First-principles data

Q: What does r²SCAN give for Ni8Ir15Au4 in C2/m?
A: The ΔEf is 0.06 eV per atom.

Q: What does r²SCAN give for interstitial H in TaBO4 in I41/amd (remark: may include the filling of a band)?
A: The binding energy for single-H insertion is -2.29 eV.

Q: What does r²SCAN give for the (100) surface of Pt14CuGe in P2?
A: The surface energy σ is 1.57 J/m^2.

Q: What does r²SCAN give for hexagonal ThFeP in No. 194?
A: The largest site-resolved magnetic moment is 2.04 Bohr magnetons, the net magnetization is 0.00 T, the unsigned degree of spin polarisation at EF is 0.00 % and the magnetic energy difference ΔE = E_other − EFM (lowest-energy other order) is -29 meV per magnetic atom.